Computed values

r2SCAN run on V2NiRh3 in Cmmm finished: energy width ΔE of the hyperbolic window = 0.00 eV, average interband ε₂ between 800 and 2500 nm = 66
r2SCAN run on Ba-Pt-Au-Sn compound BaPtAuSn2 in P4/nmm finished: energy width ΔE of the hyperbolic window = 0.00 eV, average interband ε₂ between 800 and 2500 nm = 26
r2SCAN run on SmAsSe in P4/nmm finished: energy width ΔE of the hyperbolic window = 1.85 eV, average interband ε₂ between 800 and 2500 nm = 10
r2SCAN run on La2FeAuC (lanthanum iron gold carbide) in P4/mmm finished: energy width ΔE of the hyperbolic window = 0.00 eV, average interband ε₂ between 800 and 2500 nm = 26
r2SCAN run on La-Rh-Cu-Ga compound LaRhCuGa2 in P4/nmm finished: energy width ΔE of the hyperbolic window = 0.00 eV, average interband ε₂ between 800 and 2500 nm = 41
r²SCAN+rVV10 run on LaGa2Bi in P4/mmm finished: energy width ΔE of the hyperbolic window = 0.00 eV, average interband ε₂ between 800 and 2500 nm = 65
r2SCAN run on BaMgPtAg in R3m finished: energy width ΔE of the hyperbolic window = 0.00 eV, average interband ε₂ between 800 and 2500 nm = 29
r²SCAN+rVV10 run on Y2RhTe in R3m finished: energy width ΔE of the hyperbolic window = 0.00 eV, average interband ε₂ between 800 and 2500 nm = 8.3
r2SCAN run on Y-Au-Ga compound Y3Au4Ga4 in Immm finished: energy width ΔE of the hyperbolic window = 0.00 eV, average interband ε₂ between 800 and 2500 nm = 36
r2SCAN run on La-Mg-Cu compound La2MgCu3 in P-3m1 finished: energy width ΔE of the hyperbolic window = 0.00 eV, average interband ε₂ between 800 and 2500 nm = 40
r2SCAN run on La-Au-In-Ga compound La2Au4InGa3 in P-4m2 finished: energy width ΔE of the hyperbolic window = 0.00 eV, average interband ε₂ between 800 and 2500 nm = 28
r2SCAN run on Mg-Ga-Al compound MgGa2Al in Pnma finished: energy width ΔE of the hyperbolic window = 0.00 eV, average interband ε₂ between 800 and 2500 nm = 92
r2SCAN run on La-Sc-Au-Ga compound La2ScAu3Ga4 in P-4m2 finished: energy width ΔE of the hyperbolic window = 0.00 eV, average interband ε₂ between 800 and 2500 nm = 34
r2SCAN run on Ti10Ga3Sb3 (titanium gallium antimonide) in P-62m finished: energy width ΔE of the hyperbolic window = 0.00 eV, average interband ε₂ between 800 and 2500 nm = 34
r2SCAN run on Sc-Rh-Ga compound ScRh2Ga3 in Cmcm finished: energy width ΔE of the hyperbolic window = 0.00 eV, average interband ε₂ between 800 and 2500 nm = 35
r2SCAN run on Sc3Cu in Immm finished: energy width ΔE of the hyperbolic window = 0.00 eV, average interband ε₂ between 800 and 2500 nm = 31
r2SCAN run on Sc4Au5In in P4/mmm finished: energy width ΔE of the hyperbolic window = 0.00 eV, average interband ε₂ between 800 and 2500 nm = 34
r2SCAN run on La-Ir-Pt compound La3IrPt in C2/m finished: energy width ΔE of the hyperbolic window = 0.00 eV, average interband ε₂ between 800 and 2500 nm = 34
r2SCAN run on Zn-In compound Zn4In in Cmcm finished: energy width ΔE of the hyperbolic window = 0.00 eV, average interband ε₂ between 800 and 2500 nm = 63
r2SCAN run on Zr-Ni-Zn compound Zr2Ni2Zn in Immm finished: energy width ΔE of the hyperbolic window = 0.00 eV, average interband ε₂ between 800 and 2500 nm = 41
r2SCAN run on Hf-Au-Zn compound Hf4AuZn3 in Pmm2 finished: energy width ΔE of the hyperbolic window = 0.00 eV, average interband ε₂ between 800 and 2500 nm = 34
r2SCAN run on Pd8Bi2P (palladium bismuth phosphide) in Immm finished: energy width ΔE of the hyperbolic window = 0.00 eV, average interband ε₂ between 800 and 2500 nm = 35
r²SCAN+rVV10 run on KTh2Se6 (potassium thorium selenide) in Immm finished: energy width ΔE of the hyperbolic window = 1.62 eV, average interband ε₂ between 800 and 2500 nm = 0.06
r2SCAN run on ScNi4P2 (scandium nickel phosphide) in P42/mnm finished: energy width ΔE of the hyperbolic window = 0.00 eV, average interband ε₂ between 800 and 2500 nm = 43
r2SCAN run on SrMgAu2Ge (strontium magnesium gold germanide) in Imm2 finished: energy width ΔE of the hyperbolic window = 0.00 eV, average interband ε₂ between 800 and 2500 nm = 20
r2SCAN run on Mg-Zn-Al compound Mg5Zn2Al in P63/mmc finished: energy width ΔE of the hyperbolic window = 0.00 eV, average interband ε₂ between 800 and 2500 nm = 47
r2SCAN run on Mg-Rh-Ag compound Mg6RhAg5 in Immm finished: energy width ΔE of the hyperbolic window = 0.00 eV, average interband ε₂ between 800 and 2500 nm = 34
r2SCAN run on Pt-Ag-Sn compound Pt2AgSn in P4/mmm finished: energy width ΔE of the hyperbolic window = 0.00 eV, average interband ε₂ between 800 and 2500 nm = 15
r2SCAN run on Mg-Pd-Cu compound Mg3Pd2Cu in Cmmm finished: energy width ΔE of the hyperbolic window = 0.00 eV, average interband ε₂ between 800 and 2500 nm = 23
r2SCAN run on Ca2Au3Ge2 in C2/m finished: energy width ΔE of the hyperbolic window = 0.00 eV, average interband ε₂ between 800 and 2500 nm = 34
r2SCAN run on Mg-Pt-Ag compound MgPt5Ag2 in I4/mmm finished: energy width ΔE of the hyperbolic window = 0.00 eV, average interband ε₂ between 800 and 2500 nm = 57
r2SCAN run on Ca2MgCu4Si3 (calcium magnesium copper silicide) in P-4m2 finished: energy width ΔE of the hyperbolic window = 0.00 eV, average interband ε₂ between 800 and 2500 nm = 27